| compound | symmetry | functional | remark | result |
|---|---|---|---|---|
| cubic TiW (100) [bcc (100)]/orthorhombic Ag2BaSnS4 (001) | - | r²SCAN+rVV10 with HSE06 band edges | this method failed a lab check: a barrier's change between two metals on one substrate | Ec − EF at the interface 1.14 eV; EF − Ev at the interface 0.184 eV |
| cubic Si (100) with a trigonal MgO2H2 (0001) overlayer, fit 2 | - | r²SCAN+rVV10 | - | shortest interfacial contact distance 2.53 angstrom; interface dipole barrier -0.632 eV |
| Cmc21 Ge2ON2(110) on Cmcm Ta3N5(110) | - | r²SCAN+rVV10 | - | work of interfacial separation 1.80 J/m2; shortest interfacial contact distance 1.82 angstrom; interface dipole barrier 0.597 eV |
| P63/m Ti3Se4(11-20) on P63mc CdSe(10-10) | - | r²SCAN+rVV10 with HSE06 band edges | this method failed a lab check: a barrier's change between two metals on one substrate | Ec − EF at the interface -0.0699 eV; EF − Ev at the interface 1.53 eV |
| tetragonal AlGaAs2 (100) [zincblende (110)] with a cubic NaCl (110) overlayer, fit 4 | - | r²SCAN+rVV10 | - | work of interfacial separation 0.875 J/m2; shortest interfacial contact distance 2.40 angstrom; interface dipole barrier -1.97 eV |
| C2/m As2Te3(001) on P21/c As2S3(010) | - | r²SCAN+rVV10 | - | work of interfacial separation 0.258 J/m2; shortest interfacial contact distance 2.99 angstrom; interface dipole barrier 0.00778 eV |
| Ir2GaAl | P4/mmm, No. 123 | PBEsol | - | mass per unit volume 14.73 g cm⁻³; formation energy with respect to competing phases 7 meV/atom; D(EF) 0.27 per eV per atom |
| InAlAs (18.75% In)/In0.0625Al0.0625Ga0.875Sb interface, (001) orientation, at the in-plane lattice constant of In0.625Al0.375As | - | HSE06 with spin–orbit coupling | - | conduction-band offset (In0.0625Al0.0625Ga0.875Sb minus In0.1875Al0.8125As) 0.131 eV; valence-band offset (In0.1875Al0.8125As minus In0.0625Al0.0625Ga0.875Sb) -1.15 eV; theoretical bandgap of In0.1875Al0.8125As 1.68 eV; theoretical bandgap of In0.0625Al0.0625Ga0.875Sb 0.669 eV |
| Ir (001) on a CaTiO3 (100) substrate | - | r²SCAN+rVV10 | this method failed a lab check: a work of adhesion's change between two substrates | work of separation (WoS) 1.35 J/m2; Wad (capped at 2γ_metal) 1.35 J/m2; θc 128 ° |
| AlGaN (62.5% Al)/InAlN (6.25% In) interface, (0001) orientation, at the in-plane lattice constant of Al0.625Ga0.375N | - | HSE06 with spin–orbit coupling | this method failed a lab check: barrier for holes | valence-band offset (Al0.625Ga0.375N minus In0.0625Al0.9375N) 0.136 eV |
| cubic Pr2O3 (110) with a cubic SrF2 (110) overlayer | - | r²SCAN+rVV10 | - | work of interfacial separation 1.74 J/m2; shortest interfacial contact distance 2.39 angstrom; interface dipole barrier -0.0607 eV |
| hexagonal Ta2AlC (0001) with a hexagonal Mg (0001) overlayer | - | r²SCAN+rVV10 | - | work of interfacial separation 3.40 J/m2; shortest interfacial contact distance 3.01 angstrom; contact potential -1.28 eV |